DFT results

## O out-diffusion at the stepped Ir(211) surface, the most weakly bound atom of an adsorbed layer of 5.5 O atoms/nm² (4 per cell), with the others left on the surface, from its most stable site up to 2.15 Å deep to that on the surface
r2SCAN+rVV10 + harmonic transition-state theory on rescaled rev-vdW-DF2 geometries and vibrations results
remark: not checked against measurements; the highest saddle may be that of a move along the surface; rough, as the saddle is mainly a motion of other atoms; the saddle leads to a state with a displaced host atom
log10 of the rate constant in s⁻¹ (200 °C): 12.8
log10 of the rate constant in s⁻¹ (300 °C): 12.9
log10 of the rate constant in s⁻¹ (400 °C): 12.9

## 4H-SiC (space group P63mc), Be on Si's site next to Ge on Si's site, 4H polytype, charge -1, spin 1/2, on the hexagonal site of Si and the hexagonal site of Si, about C1 symmetry, nucleus: Si with 4 C at 1.85 to 1.90 Å, 1.85 Å from the atom with the most spin, mean of 2 alike
PBEsol on HSE06 geometries results
remark: the isotropic part lacks core polarization
isotropic ²⁹Si hyperfine coupling a: 16.3 MHz
axial ²⁹Si hyperfine coupling b (A∥ = a + 2b): 0.13 MHz

## the reactant complex of the gas-phase ligand exchange WH3Br2 + AlH3 → WH4Br + AlH2Br, doublet
PBE0-D3(BJ)//ωB97X-D3(BJ) results
remark: not checked against measurements; strong spin-orbit coupling is left out
enthalpy at 298 K relative to the separated reactants: -164.7 kJ/mol

## beta-silicon nitride, rhodium dopant on a silicon site (RhSi), charge -1, spin 1, about C1 symmetry, nucleus: N with 2 Si at 1.65 to 1.66 Å and 1 Rh at 2.05 Å, 2.05 Å from the atom with the most spin
HSE06 hybrid DFT results
principal ¹⁴N hyperfine value (smallest in size): 10.5 MHz
principal ¹⁴N hyperfine value (middle in size): 12.5 MHz
principal ¹⁴N hyperfine value (largest in size): 21.6 MHz
core-polarization part of the isotropic ¹⁴N hyperfine coupling: -3.70 MHz

## O interstitial near the HfO2–Si(001) interface, 0.5 Å into the amorphous HfO2 from interface 1, the upper (001) face of Si against HfO2, bonded to 1 Hf + 2 Si at charge 0, bonded to 1 Hf + 1 Si at charge -2
HISS results
remark: one site in one model; one charge is only metastable; includes a wider rearrangement of the stack; its rebonding leaves an atom further out short of a bond; not converged with the cell's size; the same calculation in HSE06 missed its lab check
transition level above valence band of Si (-1/-2): -0.44 eV

## cubic copper (Cu) (space group Fm-3m), (111) cleavage with Al replacing Cu atoms at the fracture plane, 18.09 Al per nm² or 1 per primitive cell of the plane, neutral cell, cut between atomic planes 2.06 Å apart
RPBE on rescaled r2SCAN geometries results
remark: not checked against measurements
change in the rigid work of separation per Al atom (from the pure crystal's): -0.11 eV
peak traction (in rigid separation, estimated at r2SCAN's peak opening): 16.4 GPa
relative change in the peak traction (from the pure crystal's, estimated at r2SCAN's peak opening): -5.5 %

## reaction Pt(CH3)2(CO)2* → Pt(CH3)2(CO)* + CO* on Si-terminated PtSi(011) (axes b < a < c) precovered with 3.8 N(CH3)2 per nm², 1.58 nm² cell
harmonic transition-state theory on r2SCAN+rVV10//rev-vdW-DF2 results
remark: the same calculation in rev-vdW-DF2 missed its lab check on clean surfaces' barriers; may be too fast, as any rise to the separated fragments isn't counted
log10 of the forward rate constant in s⁻¹ (200 °C): 8.9
log10 of the forward rate constant in s⁻¹ (300 °C): 9.8
log10 of the forward rate constant in s⁻¹ (400 °C): 10.4
log10 of the reaction probability per collision from the gas (300 °C, if the layer doesn't block it): -0.2

## the reaction CH2CH(CH2)O* → CH2CHCH2* + O* on Rh(100)
rev-vdW-DF2 results
remark: not checked against measurements
reaction energy (each species adsorbed separately): -0.62 eV

## F at a subsurface interstitial site of Al-terminated NiAl(100), the most weakly bound atom of an adsorbed layer of 10.6 F atoms/nm² (7 per cell), with the others left on the surface, most stable site 2.15 to 4.3 Å deep
rev-vdW-DF2 results
largest displacement of a host atom (in the cell, from all its F atoms together): 1.05 Å
strain energy of the host lattice (in the cell, from all its F atoms together): 2.82 eV

## an adlayer of atomic F on Al/Cu-terminated η2-CuAl(001) (axes b < c < a), 1.23 nm² cell
rev-vdW-DF2 results
remark: not checked against measurements; the surface itself rearranges; may be far too high, as forms that rebuild the surface were set aside
mean formation energy per adsorbate (8.1 per nm², against F2(g)): -4.37 eV

## Al-precovered Mo(110) (14.3 Al per nm²) with adsorbed MoO2F2, 1.12 nm² cell
rev-vdW-DF2 results
remark: an adsorbed state may be short-lived; it may split as it lands
work function change on adsorption: 0.19 eV
highest harmonic wavenumber of the adsorbate: 645 cm-1

## Cl-covered monoclinic HfO2(-111), 9.2 Cl atoms/nm², ligand transfer Cl* + Hdmae → dmae* + HCl (dmae = 2-dimethylaminoethoxide), which hands dmae to a top Hf atom (originally bonded to 4 O and 3 Cl), 1.31 nm² cell
ωB97M-V//r2SCAN+rVV10 results
remark: not checked against measurements; a far lower form of the product probably exists; includes the strain of a crowded layer
reaction energy (from the separated reactants to the separated products): -0.82 eV
reaction energy (from the separated reactants to the adsorbed products, before desorption): -1.13 eV
desorption energy of the gaseous product: 0.31 eV

## a free-standing (001) film of 6 cation layers cut from monoclinic (P21/c) ZrO2, 2×1 cell, bare, doped with 1 Mg for Zr and 1 O vacancy per 54 Å² cell, dopants in the second cation layer
PBEsol on r2SCAN+rVV10 geometries results
remark: not checked against measurements
solution energy (taking up rock-salt MgO and giving off monoclinic ZrO2): 0.871 eV per Mg
change on doping in the vacuum-level step (face near the dopants minus far face): -0.11 eV

## amorphous Al2O3 with 7.2 F per nm², etch step *AlF2 + *O + HF(g) + HF(g) → *AlF2-F + *O-H + HF(g) (HF splitting its H-F bond over AlF2 and O, with a second HF as the proton's relay), at a site with one Al that starts bonded to F at 1.65, F at 1.72, O at 1.79 and O at 1.82 Å, 1.11 nm² cell
HSE06-D3(BJ)//r2SCAN+rVV10 results
remark: not checked against measurements; a better way to the gas may need less; one patch of a glass that a learned potential made; one site of one small amorphous model; the surface is metastable, as it has a lower form
desorption energy of the gaseous product: 0.74 eV

## antipolar orthorhombic (Pbca) Hf0.5Zr0.5O2 with Se on 6.25% of the anion sites, stress-free, one quasi-random Hf16Zr16O60Se4 cell
r2SCAN meta-GGA results
remark: not checked against measurements; the antipolar phase is strongly distorted
energy relative to the polar Pca21 phase: -21.6 meV per formula unit

## F-43m InSb host with bismuth incorporated at 6.25% of the antimony lattice positions (9.0×10²⁰ cm⁻³), periodic array of neutral dopants, at the undoped r2SCAN+rVV10 lattice, no spin-orbit coupling
TASK on r2SCAN geometries results
remark: not checked against measurements
band velocity relative to the undoped band's (corrected for the array's band folding, conduction band, at the level that one electron per dopant would reach): 1.01
spectral weight kept by the unfolded band (conduction band, at the level that one electron per dopant would reach): 98 %
share of the band on Bi (conduction band, at the level that one electron per dopant would reach): 3.4 %
share of the band on the replaced atom before doping (conduction band, at the level that one electron per dopant would reach): 3.3 %